| crystal | space group | case | theory | remark | result |
|---|---|---|---|---|---|
| gas-phase dissociative ionization e⁻ + Al(vinyl)Cl → Al(vinyl)⁺ + Cl + 2 e⁻ | - | - | PBE0-D3(BJ)//ωB97X-D3(BJ) | not checked against measurements | thermodynamic threshold energy at 0 K 11.38 eV |
| gas-phase release of a singly charged chlorine cation from MoO2FCl⁺ to form MoO2F | - | - | ωB97M-V//ωB97X-D3(BJ) | not checked against measurements | dissociation energy at 0 K 5.28 eV |
| methylated amorphous SiO2 with 2.8 Si-CH3/nm² and 1.4 OH/nm² (model of SiOCH) | - | reaction O-H* + Ru(EtCp)(NC4H4) → O-Ru(EtCp)* + pyrrole (Ru(EtCp)(NC4H4) = (ethylcyclopentadienyl)(pyrrolyl)ruthenium) at a full inhibitor layer of (dimethylamino)trimethylsilane (bound by SiMe3(NMe2) + H* → SiC3H9* + C2H7N; 0.7 per nm²), 1.45 nm² periodic slab, gas held at 10 Pa | transition-state theory on ωB97M-V//r²SCAN+rVV10 | not checked against measurements; from a constrained structure, not a true saddle; one patch of a glass that a learned potential made; the slab may have a lower form; the true top may be higher; with estimated vibrations | activation energy for reaction out of the adsorbed state from the Arrhenius equation at 250 °C 1.11 eV; base-10 logarithm of the unimolecular rate constant from the adsorbed state in s⁻¹ at 250 °C 1.1; lg of the reactive collision probability at the surface at 250 °C -15.3 |
| amorphous In-Ga-Zn oxide (In:Ga:Zn = 1:1:2) | - | O atom (bonded to 3 Zn at 1.90 to 1.94 Å), defect-free, quenched sample 2 | LAK on r²SCAN geometries | such values missed their lab check; a learned potential made the glass | ¹⁷O quadrupole coupling C_Q (eQV_zz/h) 3.70 MHz |
| amorphous In-Ga oxide (In:Ga = 1:1) | - | Ga atom (bonded to 4 O at 1.83 to 1.87 Å), defect-free, quenched sample 4 | LAK on r²SCAN geometries | such values missed their lab check; a learned potential made the glass | ⁷¹Ga NMR quadrupolar coupling parameter C_Q 9.1 MHz |
| perovskite BaTiO3 with 1 Ba vacancy and 1 O vacancy in 8 formula units | - | lowest arrangement found, stress-free, space group Cm, pseudocubic axes a ≤ b ≤ c | r²SCAN+rVV10 | not checked against measurements; the cell is polar, so this may be a frozen ferroelectric's response; includes local shifts around the defects | point-charge polarization with formal ionic charges 18.3 μC cm⁻² |
| shorted AlN thin-film capacitor (wurtzite structure, (0001) orientation) with ZrB2(0001) electrodes terminated by boron | - | ferroelectric: 8 cation layers, single domain, electrodes: AlB2-type ZrB2 strained to the ferroelectric, interfaces: abrupt | RPBE on r²SCAN+rVV10 geometries | the same calculation in r2SCAN+rVV10 missed its lab check; includes any change in the interface's bonding | n-type Schottky barrier for P away from the electrode relative to P toward it -1.34 eV |
| insertion channel of the gas-phase SiH2 + SiH(CH3)3 reaction leading to CH3SiH2SiH(CH3)CH3 | - | - | transition-state theory with Eckart tunneling on r²SCAN-D4//ωB97X-D3(BJ) | the same calculation in ωB97M-V missed its lab check on rates; may be far slower at low pressure | base-10 logarithm of the limiting high-pressure rate constant k_∞ in cm³ molecule⁻¹ s⁻¹ at 100 °C -16.3; base-10 logarithm of the limiting high-pressure rate constant k_∞ in cm³ molecule⁻¹ s⁻¹ at 200 °C -15.8; base-10 logarithm of the limiting high-pressure rate constant k_∞ in cm³ molecule⁻¹ s⁻¹ at 300 °C -15.4; base-10 logarithm of the limiting high-pressure rate constant k_∞ in cm³ molecule⁻¹ s⁻¹ at 400 °C -15.1 |
| clean TiN (100) facet | - | reaction Mo(PhEt)2 → C16H19Mo* + H* (by C-H scission, on the surface's metal atoms; Mo(PhEt)2 = bis(ethylbenzene)molybdenum) at a full inhibitor layer of aniline (bound by aniline → C6H6N* + ½ H2; 4.5 per nm²), 1.78 nm² periodic slab, gas held at 10 Pa | transition-state theory on rev-vdW-DF2//r²SCAN+rVV10 | not checked against measurements; a structure isn't fully relaxed; from a constrained structure, not a true saddle; with estimated vibrations | activation energy for reaction out of the adsorbed state from the Arrhenius equation at 250 °C 4.42 eV; base-10 logarithm of the unimolecular rate constant from the adsorbed state in s⁻¹ at 250 °C -29.8; lg of the reactive collision probability at the surface at 250 °C -43.2 |
| 4H-SiC | P63mc, No. 186 | manganese substitutional on silicon, 4H polytype, charge -1, spin 2, on the quasi-cubic site of Si, about Cs symmetry, nucleus: Si with 4 C at 1.83 to 1.90 Å, 3.09 Å from the atom with the most spin, mean of 2 alike, the lower in isotropic coupling's size of 2 such | HSE06 | the isotropic part lacks core polarization | ²⁹Si principal hyperfine coupling constant (smallest in magnitude) -5.09 MHz; middle principal silicon-29 HFC value by magnitude -5.44 MHz; ²⁹Si HF tensor principal value A_ii (largest in magnitude) -6.96 MHz |
| gas-phase dissociative electron attachment e⁻ + HfCl2(OtBu) → HfCl(OtBu) + Cl⁻ | - | - | ωB97M-V//ωB97X-D3(BJ) | not checked against measurements; the spin-orbit correction may lower a closed shell slightly too much | thermodynamic threshold energy at 0 K 1.44 eV |
| W(110)/m-HfO2(010)/W(110) stack with 5.6 extra O atoms per nm² | - | O atom (bonded to 1 Hf at 2.11 Å and 3 W at 2.12 to 2.18 Å; 2.8 Å from the defect's centre; 1.2 Å outside the electrode's outer plane) at a W vacancy (in the electrode's outer plane) in a stack | LAK ΔSCF on r²SCAN geometries | atoms' shifts narrowly missed their lab check; one small model of the interface; the oxide's binding energies are probably too high | O 1s core-electron binding energy (CEBE) from the Fermi level, with one-line calibration to experiment 531.77 eV |
| the reaction Al(N(CH3)2)2I* → Al(N(CH3)2)2* + I* on Al/Sc-terminated Al3Sc(111) | - | - | rev-vdW-DF2 | this method puts whole depositions too far uphill | Δ_rE for separately adsorbed species -0.17 eV |
| the gas-phase reaction Ir(dmap)3 + H2O → Ir(OH)(dmap)2 + Hdmap | - | dmap: 1-dimethylamino-2-propoxo | transition-state theory on PBE0-D3(BJ) | not checked against measurements; the saddle lies below the separated products; the barrier from the reactants' complex may be much higher | log10 k_eff (s⁻¹) per molecule at 100 Pa co-reactant pressure and 200 °C 2.8; log10 k_eff (s⁻¹) per molecule at 100 Pa co-reactant pressure and 300 °C 2.8; log10 k_eff (s⁻¹) per molecule at 100 Pa co-reactant pressure and 400 °C 2.7 |
| a-InGaZnO4 | - | Ga atom (bonded to 4 O; 3.50 Å from the defect) at an O vacancy holding two H (charge +2; as one H on metal and a hydroxyl; the missing O was bonded to 1 Ga and 3 Zn; nearest metals Zn at 1.8 Å, Zn at 1.9 Å, Zn at 2.7 Å, Ga at 3.1 Å and In at 3.4 Å) | LAK on r²SCAN geometries | such values missed their lab check; a learned potential made the glass | ⁷¹Ga NMR quadrupolar coupling parameter C_Q -11.4 MHz |
| substitutional point defect Cr_B in an unsupported h-BN monolayer | - | - | HSE06 | such values missed their lab check | donor level (1+/0) above E_v -0.21 eV; CTL (+1/0) w.r.t. vacuum -6.78 eV; acceptor level (0/1-) above E_v 4.83 eV; CTL (0/-1) w.r.t. vacuum -1.73 eV |